DFT-LDA gives In3Al2GaP6 (C2/m, no. 12) (remark: doubtful: it includes the strain energy of another functional's geometry) a mixing energy relative to InAlP2 and InGaP2 in the R-3m structure of 1.286 meV/atom.